{"compound": "SrPd", "space_group": "Cmcm", "method": "GGA-PBEsol", "remark": "doubtful", "electron-phonon coupling strength λ": 0.099, "electron MFP at room temperature [nm]": 26.98}